Computed values

formula, system, theory, remark, "net energy change of the relaxed slab plus any departed species at rest, relative to the pristine slab and the free projectile [eV]"
Si(100)-2×1 fully covered by H-Si-Si-H dimers, "one impact of a neutral 25 eV Ar atom, incident along the normal, on a line that passes 0.35 Å from H 1.4 Å above the top and 0.28 Å from Si at the top, slab at 0 K", PBEsol on r2SCAN geometries, "not checked against measurements; a longer run might end differently; one trajectory, not a mean", 2.40